Crystal; Symmetry; Theory; Result
Mg6LaGe2; P4/mmm; r2SCAN; "size of the Ge NMR quadrupolar coupling C_Q 43.4 MHz; max. NQR freq. (Ge) 7.24 MHz"
PdIBr; P2_1/c; r²SCAN+rVV10; "size of the Br NMR quadrupolar coupling C_Q 269 MHz; max. NQR freq. (Br) 136 MHz"
GaScNiO4; Imma; r²SCAN+U; "size of the Sc NMR quadrupolar coupling C_Q 5.65 MHz; max. NQR freq. (Sc) 1.11 MHz; gallium electric field gradient (V_zz) -1.71 ×10²¹ V/m²; Ga-site field-gradient asymmetry parameter 0.04; size of the Ga NMR quadrupolar coupling C_Q 7.06 MHz; max. NQR freq. (Ga) 3.53 MHz"
BaCoZnGa2; P4/mmm; r2SCAN; "size of the Co NMR quadrupolar coupling C_Q 18.7 MHz; max. NQR freq. (Co) 4.00 MHz; zinc electric field gradient (V_zz) -11.7 ×10²¹ V/m²; Zn-site field-gradient asymmetry parameter 0.00; size of the Zn NMR quadrupolar coupling C_Q 34.5 MHz; max. NQR freq. (Zn) 10.3 MHz"
Mo2Ta2C3; C2/m; r2SCAN; "size of the Mo NMR quadrupolar coupling C_Q 1.72 MHz; max. NQR freq. (Mo) 0.497 MHz"
Ga2ZnSc; Cmcm; r2SCAN; "size of the Zn NMR quadrupolar coupling C_Q 6.76 MHz; max. NQR freq. (Zn) 1.89 MHz; gallium electric field gradient (V_zz) 4.56 ×10²¹ V/m²; Ga-site field-gradient asymmetry parameter 0.25; size of the Ga NMR quadrupolar coupling C_Q 18.8 MHz; max. NQR freq. (Ga) 9.52 MHz"
Ga2Ni3V; P4/mmm; r2SCAN; "size of the Ga NMR quadrupolar coupling C_Q 5.59 MHz; max. NQR freq. (Ga) 2.79 MHz"
Cu3Sr2O4Br2; I4/mmm; r²SCAN+U; "size of the O NMR quadrupolar coupling C_Q 4.85 MHz; max. NQR freq. (O) 1.34 MHz; bromine electric field gradient (V_zz) 2.40 ×10²¹ V/m²; Br-site field-gradient asymmetry parameter 0.00; size of the Br NMR quadrupolar coupling C_Q 17.9 MHz; max. NQR freq. (Br) 8.95 MHz"
Al2Ga6Sc; P2_1/c; r2SCAN; "size of the Al NMR quadrupolar coupling C_Q 5.39 MHz; max. NQR freq. (Al) 1.45 MHz"
PdLiNa2F6; P2_1/c; r2SCAN; "size of the Li NMR quadrupolar coupling C_Q 0.172 MHz; max. NQR freq. (Li) 0.088 MHz"
Nb2Ti2Zr; P2/c; r2SCAN; "size of the Ti NMR quadrupolar coupling C_Q 14.5 MHz; max. NQR freq. (Ti) 3.10 MHz; niobium electric field gradient (V_zz) 9.40 ×10²¹ V/m²; Nb-site field-gradient asymmetry parameter 0.27; size of the Nb NMR quadrupolar coupling C_Q 72.8 MHz; max. NQR freq. (Nb) 12.1 MHz"
ScLaS3; Pnma; r2SCAN; "size of the Sc NMR quadrupolar coupling C_Q 7.97 MHz; max. NQR freq. (Sc) 1.70 MHz"
CoSbTe; Pmn2_1; r2SCAN; "size of the Sb NMR quadrupolar coupling C_Q 393 MHz; max. NQR freq. (Sb) 118 MHz; tellurium electric field gradient (V_zz) 14.4 ×10²¹ V/m²; Te-site field-gradient asymmetry parameter 0.92"
NbInO3; R-3; r2SCAN; "size of the Nb NMR quadrupolar coupling C_Q 30.7 MHz; max. NQR freq. (Nb) 5.12 MHz; oxygen electric field gradient (V_zz) 2.59 ×10²¹ V/m²; O-site field-gradient asymmetry parameter 0.34; size of the O NMR quadrupolar coupling C_Q 1.60 MHz; max. NQR freq. (O) 0.471 MHz"
CsNBr; P-3m1; r²SCAN+rVV10; "size of the N NMR quadrupolar coupling C_Q 5.64 MHz; max. NQR freq. (N) 4.23 MHz; bromine electric field gradient (V_zz) 0.54 ×10²¹ V/m²; Br-site field-gradient asymmetry parameter 0.00; size of the Br NMR quadrupolar coupling C_Q 4.01 MHz; max. NQR freq. (Br) 2.01 MHz"
NbOCl3; P42/mnm; r²SCAN+rVV10; "size of the O NMR quadrupolar coupling C_Q 0.412 MHz; max. NQR freq. (O) 0.119 MHz"
NbSr2O4; I4/mmm; r2SCAN; "size of the Nb NMR quadrupolar coupling C_Q 30.1 MHz; max. NQR freq. (Nb) 5.01 MHz"
Al2Cu2Ni3; C2/m; r2SCAN; "size of the Al NMR quadrupolar coupling C_Q 3.21 MHz; max. NQR freq. (Al) 0.962 MHz"
MnMgLi2F6; R3; r²SCAN+U; "size of the Mn NMR quadrupolar coupling C_Q 8.86 MHz; max. NQR freq. (Mn) 2.66 MHz"
SnNaCsI6; P312; r²SCAN+rVV10; "size of the Na NMR quadrupolar coupling C_Q 0.415 MHz; max. NQR freq. (Na) 0.208 MHz; tin electric field gradient (V_zz) -0.41 ×10²¹ V/m²; Sn-site field-gradient asymmetry parameter 0.00; iodine electric field gradient (V_zz) 60.2 ×10²¹ V/m²; I-site field-gradient asymmetry parameter 0.15"
EuTa2O6; P4/mmm; r2SCAN; "size of the Ta NMR quadrupolar coupling C_Q 106 MHz; max. NQR freq. (Ta) 22.7 MHz"
Zn4Ir2Ca; I4/mmm; r2SCAN; "size of the Zn NMR quadrupolar coupling C_Q 24.2 MHz; max. NQR freq. (Zn) 6.52 MHz"
Cu4Ni2La; I4/mmm; r2SCAN; "size of the Ni NMR quadrupolar coupling C_Q 2.70 MHz; max. NQR freq. (Ni) 1.35 MHz; copper electric field gradient (V_zz) 5.47 ×10²¹ V/m²; Cu-site field-gradient asymmetry parameter 0.93; size of the Cu NMR quadrupolar coupling C_Q 29.1 MHz; max. NQR freq. (Cu) 16.5 MHz"
Ca6Sr2Ba; P4_2/mnm; r2SCAN; "size of the Sr NMR quadrupolar coupling C_Q 6.98 MHz; max. NQR freq. (Sr) 1.16 MHz"